DFT results

the reaction SiCl* → Cl* + Si* on Si-terminated tetragonal WSi2(112) precovered with 14.5 Si per nm², 1.24 nm² cell by rev-vdW-DF2 (remark: not checked against measurements; the surface itself rearranges; the layer rearranges into a lower form than its reference; the search may have missed a lower arrangement of the layer) → reaction energy (each species adsorbed separately) -0.18 eV
reaction H2* → 2 H* on Co/Si-terminated CoSi(100) precovered with 13.7 Si per nm², slab cell with a surface area of 1.17 nm² by harmonic transition-state theory on r²SCAN+rVV10//rev-vdW-DF2 (remark: the same calculation in rev-vdW-DF2 missed its lab check on clean surfaces' barriers; the slab's lower magnetic state isn't used) → log10 of the forward rate constant in s⁻¹ (200 °C) 4.1, log10 of the forward rate constant in s⁻¹ (300 °C) 5.0, log10 of the forward rate constant in s⁻¹ (400 °C) 5.6, log10 of the backward rate constant in s⁻¹ (300 °C, per site at unit coverages) -0.3, log10 of the reaction probability per collision from the gas (300 °C) -6.4
Mg solute at the Σ7(321)[-111] STGB of fcc Rh, Rh substitutional site, 1.9 Å off the boundary plane, 1 solute/0.81 nm² by r²SCAN (remark: this method missed its lab check) → segregation energy from a substitutional site in bulk Rh (negative if bound) -0.18 eV
pristine (111) facet of Ag, ordered monolayer of the amine C12H27N (R-NH2 → RNH2*, R = dodecyl), 3.97 molecules/nm², 2 per cell by optB88-vdW on rev-vdW-DF2 geometries (remark: not checked against measurements) → reaction energy per molecule (from the uncoated surface and the gas, negative if favourable) -1.85 eV
Sc(N(CH3)2)3 + NH2 → Sc(CH3NCH2)(N(CH3)2)2 + NH3 in the gas phase by PW6B95-D3(BJ)//ωB97X-D3(BJ) (remark: the same calculation in ωB97M-V missed its lab check on transition metals' reaction enthalpies) → reaction enthalpy at 298 K -113.0 kJ/mol
CaF2 (Fm-3m), sodium-for-calcium substitution neighboring a fluorine self-interstitial, charge 0, Cs symmetry, atom: the defect's Na, with 7 F as neighbours by r²SCAN (remark: the structure may be metastable in r2SCAN; the structure changed as it relaxed) → single-atom (Einstein) wavenumber (stiffest axis, with all other atoms held) 291 cm-1, single-atom (Einstein) wavenumber (middle axis, with all other atoms held) 201 cm-1, single-atom (Einstein) wavenumber (softest axis, with all other atoms held) 144 cm-1
amorphous In-Ga oxide (In:Ga = 3:1), O atom (bonded to 4 In; to 3 In and 1 Ga without the defect; 3.62 Å from the defect) at an O vacancy holding one H (charge +1; as H on metal; the missing O was bonded to 3 In; nearest metals In at 2.2 Å, In at 2.5 Å, In at 2.6 Å, In at 2.8 Å and Ga at 3.0 Å) by r²SCAN (remark: not checked against measurements; a learned potential made the glass; without the cell's charged background, about 0.2 eV higher per unit of positive charge; with the core hole its sign may differ) → initial-state O 1s binding-energy shift (relative to its element's mean in the defect-free film) 0.11 eV, initial-state O 1s binding-energy shift (relative to the same atom without the defect) 0.13 eV
a-InZnO (In:Zn = 5:1), In atom (bonded to 6 O at 2.07 to 2.51 Å), defect-free quenched configuration #6 by HSE06 on r²SCAN geometries (remark: such values missed their lab check, which had only other elements; a learned potential made the glass) → quadrupole coupling C_Q of ¹¹⁵In -246 MHz
Si2N2O (Cmc21), manganese-for-silicon substitution, total magnetization (μB): 4 for q = -1, 5 for q = -2 by HISS (remark: from an extrapolated curve; such barriers missed their lab check, and real ones can be far lower) → classical capture barrier from the configuration-coordinate curves (hole capture at charge -2) 1.89 eV
amorphous HfO2 surface at a coverage of 6.7 F atoms per nm², C atom (bonded to 2 O and C) of intact adsorbed acetic acid, θ = 0.84 nm⁻² by r²SCAN+rVV10 (remark: one small patch, and a learned potential made the glass; the surface is metastable, as it has a lower form; at best metastable, as a reacted form is lower; a bond of the surface opens) → shortest bond length C-O 1.24 Å, longest bond length C-O 1.30 Å, bond length C-C 1.48 Å, height above the adsorbate-free surface's top heavy atom 0.4 Å
3C-SiC (F-43m), interstitial hydrogen atom neighboring an interstitial hydrogen atom, 3C polytype, charge 0, Cs symmetry, local vibrational mode: the 3rd highest of 5, a bend or wag of H across its bond to Si by r²SCAN → share of the mode's kinetic energy (on the defect's H nearest to Si) 0.94, angle of the motion from a ⟨111⟩ direction (for the defect's H nearest to Si) 20 degrees
reaction of SiH2ClNH2 with NH3 to form SiH2(NH2)2 and HCl in the gas phase by transition-state theory with Eckart tunneling on ωB97M-V//ωB97X-D3(BJ) (remark: this method missed its lab check on rates) → log10 of the rate constant in cm³ molecule⁻¹ s⁻¹ (100 °C, high-pressure limit) -19.1, log10 of the rate constant in cm³ molecule⁻¹ s⁻¹ (200 °C, high-pressure limit) -18.0, log10 of the rate constant in cm³ molecule⁻¹ s⁻¹ (300 °C, high-pressure limit) -17.2, log10 of the rate constant in cm³ molecule⁻¹ s⁻¹ (400 °C, high-pressure limit) -16.6
surface step Ru(acac)2(CO)2* → Ru(CH3C(O)CHC(CH2)O)(acac)(CO)2* + H* on a slab of Ru(0001) carrying 7.5 preadsorbed O atoms per nm², 1.59 nm² cell, acac: acetylacetonate by harmonic transition-state theory on RPBE//rev-vdW-DF2 (remark: may be too fast, as any rise to the separated fragments isn't counted; the reactant is unbound in this method, so this means little) → log10 of the forward rate constant in s⁻¹ (200 °C) 11.5, log10 of the forward rate constant in s⁻¹ (300 °C) 11.7, log10 of the forward rate constant in s⁻¹ (400 °C) 11.9
amorphous indium gallium zinc oxide with an atomic ratio of In:Ga:Zn = 1:4:1, O atom (bonded to 3 Ga; 2.59 Å from the defect) at interstitial H (charge -1; as a hydroxyl; nearest metals Zn at 2.4 Å, Ga at 2.4 Å, Ga at 2.4 Å, Ga at 2.5 Å and Ga at 2.7 Å) by r²SCAN (remark: not checked against measurements; a learned potential made the glass; metals trap two of the electrons, and in HSE06 such forms are almost never as stable as charge +1; includes a lasting rearrangement of the glass; without the cell's charged background, about 0.2 eV higher per unit of positive charge; with the core hole its sign may differ) → initial-state O 1s binding-energy shift (relative to its element's mean in the defect-free film) 0.64 eV, initial-state O 1s binding-energy shift (relative to the same atom without the defect) -0.30 eV
bare Si0.5Ge0.5(100), with buckled dimers (p(2×2)), C atom (bonded to 3 H and C; one of 2 alike) of intact adsorbed Ru(EtCp)2, coverage 0.82 per nm² by PBEsol ΔSCF on r²SCAN+rVV10 geometries (remark: not checked against measurements; one random arrangement of the alloy; partly dissociated, with a bond stretched by over 18%) → core-level C 1s binding-energy shift (relative to C bonded to 3 H and C in gaseous Ru(EtCp)2) -0.42 eV
bare ZrN(100) surface, ordered monolayer of the amine C4H11N (R-NH2 → RNH2*, R = butyl), 3.82 molecules/nm², 2 per cell by rev-vdW-DF2 → number of gauche bonds in the tails 0 per cell, mean number of bonds to the surface 1 per molecule, mean bond length from the molecule's N to the surface's Zr 2.46 Å
bare bixbyite Y2O3(111), ligand transfer O* + MoF6 → O-MoF5* + F*, which hands F to a top Y atom (originally bonded to 5 O), 1.94 nm² cell by HSE06-D3(BJ)//r²SCAN+rVV10 (remark: not checked against measurements; a higher saddle may lie on the way; the barrier may be largely the molecule's release from another site) → activation barrier (from the adsorbed state) 0.59 eV, transition-state energy (relative to the separated reactants) -2.72 eV
cassiterite (SnO2), mercury-for-tin substitution, total magnetization (μB): 1 for q = -1, 0 for q = -2 by HISS + one-dimensional multiphonon theory with HSE06 coupling (remark: from an extrapolated curve; other routes probably dominate; such values missed their lab check badly, and real capture can be far faster) → direct multiphonon capture cross-section at 300 K (hole capture at charge -2) 1.9e-24 cm²
Ni at the Σ11 (332)[1-10] symmetric tilt grain boundary in fcc Cu, one solute atom per 1.20 nm² by r²SCAN (remark: this method missed its lab check) → segregation energy from a substitutional site in bulk Cu (negative if bound) (most stable site) 0.00 eV
regular Si-Si bond with added H and F near the interface of SiO2 on Si0.75Ge0.25(001) strained to Si, at a depth of 1.6 Å in the Si0.75Ge0.25 from interface 1 by r²SCAN (remark: one site in one model; its depth differs with its charge; not checked against measurements) → binding energy (positive if bound) relative to a free H atom and a free F atom (charge 0 before and after) 7.09 eV, binding energy (positive if bound) relative to a free H atom and a free F atom (Fermi level at the VBM of Si0.75Ge0.25) 7.09 eV, binding energy (positive if bound) relative to a free H atom and a free F atom (Fermi level at mid-gap of Si0.75Ge0.25) 7.09 eV, binding energy (positive if bound) relative to a free H atom and a free F atom (Fermi level at the CBM of Si0.75Ge0.25) 7.09 eV
bare AlN(10-10) surface, ordered monolayer of the carboxylic acid C12H25NO2 (R-COOH → RCOO* + H*, R = 11-aminoundecyl, H* on a surface anion), 3.24 molecules/nm², 1 per cell by rev-vdW-DF2 (remark: not checked against measurements) → reaction energy per molecule (from the uncoated surface and the gas, negative if favourable) -5.43 eV, reaction energy per area (from the uncoated surface and the gas, negative if favourable) -17.6 eV/nm²
ZnSe, platinum-for-zinc substitution by DD-RSH-CAM → zero phonon line (hole capture at charge -1) 1.95 eV, relaxation energy (hole capture at charge -1) 0.28 eV, mean phonon energy (hole capture at charge -1) 20 meV, lower bound on the Huang Rhys factor (hole capture at charge -1) 13.9, classical barrier to nonradiative capture (hole capture at charge -1) 2.49 eV, emission peak if radiative (hole capture at charge -1) 1.67 eV
amorphous indium gallium zinc oxide with an atomic ratio of In:Ga:Zn = 1:3:6, Zn atom (bonded to 4 O; 3.86 Å from the defect) at an O vacancy holding one H (charge -1; as H on metal; the missing O was bonded to 2 Ga and 2 Zn; nearest metals Zn at 1.8 Å, Zn at 2.2 Å, Ga at 2.7 Å, Ga at 3.1 Å and Ga at 3.4 Å) by LAK on r²SCAN geometries (remark: such values missed their lab check; a learned potential made the glass; it may ionize in a larger cell; metals trap two of the electrons, and in HSE06 such forms are almost never as stable as charge +1) → quadrupole coupling C_Q of ⁶⁷Zn -27.3 MHz
GaN, lithium-for-gallium substitution neighboring a scandium-for-gallium substitution, charge -1, spin 1/2, about C1 symmetry, nucleus: N with 4 Ga at 1.95 to 1.96 Å, 2.99 Å from the atom with the most spin by HSE06 → principal ¹⁴N hyperfine value (smallest in size) 1.60 MHz, principal ¹⁴N hyperfine value (middle in size) 1.61 MHz, principal ¹⁴N hyperfine value (largest in size) 9.19 MHz, core-polarization part of the isotropic ¹⁴N hyperfine coupling -2.44 MHz